When orthorhombic CsS(011) covered by orthorhombic InBr(111) is calculated with r²SCAN+rVV10 with HSE06 band edges, the VBO (InBr − CsS) is 0.231 eV and the CBO (InBr − CsS) is -1.17 eV.

When tetragonal BaMoO4(001) covered by cubic SrF2(110), coincidence cell 2 is calculated with r²SCAN+rVV10 with HSE06 band edges, the VBO (SrF2 − BaMoO4) is -1.57 eV and the CBO (SrF2 − BaMoO4) is 1.97 eV.

When orthorhombic Ba2ZnAs2(010) covered by tetragonal Ba4As2O(101) is calculated with r²SCAN+rVV10 with HSE06 band edges, the VBO (Ba4As2O − Ba2ZnAs2) is -0.192 eV and the CBO (Ba4As2O − Ba2ZnAs2) is -0.176 eV.

When rhombohedral YOF(0001) covered by cubic ZnS(111)A is calculated with r²SCAN+rVV10 with HSE06 band edges, the VBO (ZnS − YOF) is 2.12 eV and the CBO (ZnS − YOF) is -1.13 eV.